First-principles data

orthorhombic Zn3STe2 (C222), Al at the Zn position (Al_{Zn}) (next to 4 Te), 1-in-12 replacement / DSH / calculated energy gap between occupied and unoccupied states 0.000 eV
monoclinic CsIn5S8 (C2/m), neutral In vacancy (V_{In}) (site 2 of 3), supercell size: 28 atoms / HSE06 / calculated energy gap between occupied and unoccupied states 0.872 eV / net spin magnetization integrated over the cell 1 μ_B / maximum local spin moment 0.352 μ_B